DFT results

| Formula | Symmetry | System | Method | Remark | Result |
|---|---|---|---|---|---|
| InAlP2 | P-4m2, #115 | Sc substitutional on Al (ScAl) | r2SCAN | - | Bader charge on Sc for defect charge state q = 0 1.74 e |
| 2H-MoSe2 | - | Sc substitutional on Mo (ScMo) | r²SCAN+rVV10 | this charge state isn't settled | Bader charge on Sc for defect charge state q = 0 1.62 e; Bader charge on Sc for defect charge state q = -1 1.61 e |